Simulation summary

potassium silver nickel bromide K2AgNiBr6 [R-3, #148], (10-10) facet, d_slab = 6.3 Å | HSE06 | computed band-gap energy: 0.53 eV
intermetallic Pt4PdNi5 [P4/mmm, #123], (101) facet, d_slab = 10.6 Å | HSE06 | computed band-gap energy: 0.00 eV
MgPt5Ag2 [I4/mmm], (100) surface, 9.8 Å film | HSE06 | computed band-gap energy: 0.00 eV
calcium nickel silicide CaNiSi3 [I4mm, #107], (100) facet, d_slab = 6.1 Å | HSE06 | computed band-gap energy: 0.00 eV
KNaTlPO4 [I-4] | MN12-SX | computed band-gap energy: 4.78 eV
IrCo2NiGa4 [R-3m], (10-10) surface, 3.6 Å film | HSEsol | computed band-gap energy: 0.00 eV
intermetallic PdAl2, (110) slab, ≈15-Å-thick layer | PBEsol | computed band-gap energy: 0.00 eV
BGa2InP4 [Pm, #6] | r2SCANh | computed band-gap energy: 1.48 eV
MgBe3Po4 [P-43m] | r2SCAN | computed band-gap energy: 1.74 eV
intermetallic CoPt2 [P-62m, #189], (10-10) facet, d_slab = 6.3 Å | HSE06 | computed band-gap energy: 0.00 eV
Au5Sn4 [I4/m], (101) surface, 11.3 Å film | HSE06 | computed band-gap energy: 0.00 eV
intermetallic MnAu3 [P63/mmc, #194] | HSE06 (remark: not the ground state) | computed band-gap energy: 0.00 eV
intermetallic Ta5Rh4Pt [P4/mmm, #123], (101) facet, d_slab = 11.2 Å | HISS | computed band-gap energy: 0.00 eV
strontium phosphide Sr2P [Fd-3m, #227], (001) facet, d_slab = 12.5 Å | MS-B86bl | computed band-gap energy: 0.00 eV
Al6As5Se [C2/m, #12] | HISS | computed band-gap energy: 0.00 eV
palladium vanadium sulfide Pd3V2S8 [P-3m1, #164], two-dimensional structure, layer count 1 | GW (G0W0 from r2SCAN) | computed band-gap energy: 3.53 eV